Simulation summary

[HSE06-D3(BJ)//r²SCAN+rVV10] α-cristobalite SiO2(101) surface with 4.9 single silanol groups/nm², reaction O-Sn(OMe)3* + NH3 → O-Sn(NH2)(OMe)2* + MeOH (co-reactant's ligand exchange; following O-H* + Sn(OMe)4 → O-Sn(OMe)3* + MeOH; the grafted Sn is bonded to one O and one OH of the surface), computational cell spanning 1.63 nm^2 (remark: r2SCAN+rVV10 missed its lab check on barriers): ΔE‡ relative to the adsorbed reactants = 0.60 eV, TS energy relative to isolated reactants = -0.48 eV, E(TS) − E(adsorbed products) = 0.06 eV, overall barrier height including desorption, max(E_j − E_i) over all states i and later states j = 1.37 eV